Computed values

When tetragonal LaAuGe3 (lanthanum gold germanide) [No. 107] is calculated with DFT (r2SCAN), the states at the Fermi level is 0.41 per eV per atom.

We ran r2SCAN+rVV10 on monoclinic BaPdPtBi2 intermetallic [No. 11] and found that its states at the Fermi level is 0.51 per eV per atom.